aqueous [Sb(H2PO4)(OH)5]⁻, octahedral, singlet, ligand bound by 1 phosphoryl O, protonated at phosphoryl O ×2; ligand, in any protonation state: phosphate | B3LYP-D4/C-PCM with no outer waters | Sb–phosphoryl O bond length 2.080 Å | min. bond length (Sb-OH) 1.988 Å | maximum Sb–O bond length to a hydroxide ligand 2.038 Å